Simulation summary

Task: estimate the MACE-MPA-0 (machine-learned potential) result for orthorhombic perovskite barium metatitanate (under +1.5% shear between [010] and [001]).
Answer: elastic strain energy 0.157 meV/atom and shear stress 0.254 GPa

Task: estimate the DFT-PBEsol result for hexagonal Sc4C2SbP (P-6m2, no. 187).
Answer: volume 16.4 Å^3/atom

Q: What does PET-OMAD-S (machine-learned potential) give for trigonal LiYS2 (P-3m1, no. 164)?
A: The ΔHf is -1.86 eV per atom.

Q: What does DFT-HSE06 give for MgZn5S4Te2 (Cm)?
A: The mean bond length between the Mg site and its 4 nearest neighbours is 2.470 angstrom.

Task: estimate the DFT-HSE06 result for PtPbSeTe (Pmn21).
Answer: calculated E_gap 0.00 eV

Task: estimate the MACE-MPA-0 (machine-learned potential) result for Ti4Fe (I4/m) (+1.6% biaxial strain in the (001) plane).
Answer: softest optical mode frequency at q = 0 (negative if unstable) 82.38 cm-1

Task: estimate the MACE-MPA-0+D3(BJ) (machine-learned potential) result for orthorhombic In2SnTeO8 (Cmmm, no. 65) (external pressure of 6 GPa).
Answer: softest optical mode frequency at q = 0 (negative if unstable) 27.77 cm-1

Q: What does DFT-r2SCAN give for rhombohedral InGa4AsSb4 (R3m, no. 160)?
A: The volume is 28.9 Å^3/atom.

Q: What does DFT-r2SCAN give for tetragonal HfV2O4 (I4_1/amd, no. 141)?
A: The volume is 10.3 Å^3/atom.

Q: What does DFT-PBEsol give for tetragonal Rb2Li2SeTe (P4mm, no. 99) (remark: without LO-TO splitting)?
A: The highest-frequency Γ mode without LO–TO splitting is 339 cm-1.

Task: estimate the rVV10+SOC result for Cu3Au-type MnNi3 (under uniaxial strain of -2% in the [110] direction).
Answer: magnetic moment 1.16 Bohr magnetons per atom
Experiment gives unstrained MnNi3 (Cu3Au type, Pm-3m) a saturation moment per atom of 1.1 μB (0 K, ordered).

Q: What does TPSSh give for rhombohedral Hg2Cd3S4Se (R3m, no. 160) (constrained to the Hg2Zn3S4Se lattice)?
A: The calculated E_gap is 0.76 eV.